When IrRuRh4Ni2Al8 (Imm2, orthorhombic) is calculated with vdW-DF-cx (remark: doubtful: it includes the strain energy of another functional's geometry), the E_mix (ref. RuRh2NiAl4 and IrRh2NiAl4, both Amm2) is 2.041 meV per atom.